Within r2SCAN+rVV10 with HSE06 band edges, a fcc Cu(100)/orthorhombic Bi2GeO5(100) stack (remark: this method failed a lab check: a barrier's change between two metals on one substrate) is found to have an electron barrier of 0.596 eV and a hole barrier of 2.94 eV.